Calculated properties

r²SCAN gives WMoN2 (space group P-3m1) a density of states within about 0.2 eV of the Fermi level of 0.417 states/eV per atom and a mean Fermi velocity of 7.672 10⁵ m/s.